First-principles data

Compound & Space group & System & Theory & Calculated band gap [eV] \\
\hline
(11$\bar{2}$0)-oriented Cd$_3$ZnSTe$_3$ surface & R3m & d$_{slab}$ = 11.0 Å & DFT-r2SCAN & 1.69 \\
tin bismuth selenide (SnBiSe$_3$) & P2$_1$/m & (010) face, d$_{slab}$ = 6.0 Å & DFT-HSE06 & 0.00 \\